(101)-oriented alpha-cristobalite SiO2 with 4.9 Q3 Si-OH surface sites per nm², band of the O-H stretch of OH bonded to Si (one mode per cell) at the reacting site after the step O-H* + SiMe3(OMe) → O-SiMe2(OMe)* + CH4, 1.6 nm² supercell by GGA-PBEsol (remark: not checked against measurements; the product may have lower forms; rough, from few k-points) -> infrared intensity (per cell, summed over both in-plane directions) 400 km/mol